Simulation summary

ThTe3 (P21/m) | r²SCAN and r²SCAN+rVV10 | highest polar LO phonon frequency: 190 1/cm
NiPdSi2 (P21/m) | r²SCAN | rms displacement of Ni along the a axis at 298 K: 0.065 Å | r.m.s. amplitude of vibration of nickel parallel to the b axis at 298 K: 0.084 Å | rms thermal displacement of Ni atoms parallel to c at 298 K: 0.072 Å | rms displacement of Pd along the a axis at 298 K: 0.065 Å | r.m.s. amplitude of vibration of palladium parallel to the b axis at 298 K: 0.078 Å | rms thermal displacement of Pd atoms parallel to c at 298 K: 0.064 Å
ZnAs2 (I4122) | r²SCAN | centre of the most intense infrared absorption band: 194 1/cm | intensity of the strongest infrared line: 182 km/mol | total IR intensity: 487 km/mol | highest polar LO phonon frequency: 250 1/cm
Th2N2S (P-3m1), holes | HSE06+SOC | maximum power factor divided by relaxation time at 300 K: 17 ×10¹⁰ W/(m K² s) | maximum power factor divided by relaxation time at 600 K: 34 ×10¹⁰ W/(m K² s) | maximum power factor divided by relaxation time at 900 K: 49 ×10¹⁰ W/(m K² s)
Ba2YAuO6 (Fm-3m), temperature: 300 K | r²SCAN | size of cubic forces relative to harmonic forces in per cent for classical thermal motion: 14 | four-phonon scattering as a percentage of all scattering of heat-carrying phonons: 24 | percentage of lattice thermal conductivity from wave-like tunnelling: 5
PtS2 (R-3m), holes | HSE06+SOC | absolute Seebeck coefficient S(T = 600 K) at doping level N = 1e+18 cm⁻³: 754 μV K⁻¹ | absolute Seebeck coefficient S(T = 600 K) at doping level N = 1e+19 cm⁻³: 556 μV K⁻¹ | absolute Seebeck coefficient S(T = 600 K) at doping level N = 1e+20 cm⁻³: 358 μV K⁻¹ | absolute Seebeck coefficient S(T = 600 K) at doping level N = 1e+21 cm⁻³: 162 μV K⁻¹
Ca4MgAu (F-43m) | r²SCAN | phonon contribution to the Helmholtz free energy (T = 50 K): 21 meV/atom | phonon contribution to the Helmholtz free energy (T = 100 K): 15 meV/atom | phonon contribution to the Helmholtz free energy (T = 200 K): -12 meV/atom | phonon contribution to the Helmholtz free energy (T = 298 K): -49 meV/atom | phonon contribution to the Helmholtz free energy (T = 600 K): -210 meV/atom | phonon contribution to the Helmholtz free energy (T = 1000 K): -483 meV/atom
CaAlSiN3 (P21), electrons | r²SCAN+SOC | maximum power factor divided by relaxation time at 300 K: 5.5 ×10¹⁰ W/(m K² s) | maximum power factor divided by relaxation time at 600 K: 15 ×10¹⁰ W/(m K² s) | maximum power factor divided by relaxation time at 900 K: 30 ×10¹⁰ W/(m K² s)
Hg2GeSe4 (I-4), at 300 K | r²SCAN+rVV10 | lattice thermal conductivity κL of an individual 100 nm crystallite along the a axis: 0.77 W m⁻¹ K⁻¹ | b-axis lattice thermal conductivity of a single 100 nm grain: 0.77 W m⁻¹ K⁻¹ | intragranular κ_lat along the c axis (grain size 100 nm): 0.46 W m⁻¹ K⁻¹
Ga2SbAs (I-42d), at 600 K | r²SCAN+rVV10 | κL: 9.8 W m⁻¹ K⁻¹ | phonon thermal conductivity of the isotopically pure crystal: 9.8 W m⁻¹ K⁻¹ | lattice thermal conductivity at a grain size of 100 nm: 5.1 W m⁻¹ K⁻¹ | lattice thermal diffusivity αL: 6.1 mm²/s | CV: 1.61 MJ/(m³ K) | anharmonic phonon linewidth as a percentage of phonon frequency (weighted by heat capacity): 1.2
baghdadite (Ca3ZrSi2O9) | r²SCAN | αe: 7.51 | mean polar LO phonon energy: 64 meV
Zn4B6O12Se (I-43m) | r²SCAN | specific heat at constant volume at 298 K: 0.553 J/(g K)
MnB4O7 (Cmcm) | r²SCAN+U | rms displacement of O along the a axis at 298 K: 0.062 Å | r.m.s. amplitude of vibration of oxygen parallel to the b axis at 298 K: 0.061 Å | rms thermal displacement of O atoms parallel to c at 298 K: 0.060 Å
Cu2AsPO7 (Cm) | r²SCAN and HSE06 | centre of the most intense infrared absorption band: 1137 1/cm | intensity of the strongest infrared line: 1260 km/mol | total IR intensity: 7989 km/mol | highest polar LO phonon frequency: 1212 1/cm
SiTe (Cmc21), temperature: 600 K | r²SCAN+rVV10 | median mean free path of heat carriers: 12 nm | median vg (heat carriers): 2.1 km s⁻¹ | median heat-carrier lifetime: 6.8 ps
ordered Mg0.5Hg0.5S (Pna21) | r²SCAN | stiffness coefficient c11: 83.6 GPa | stiffness coefficient c12: 49.3 GPa | stiffness coefficient c13: 42.9 GPa | stiffness coefficient c22: 81.7 GPa | stiffness coefficient c23: 42.6 GPa | stiffness coefficient c33: 96.0 GPa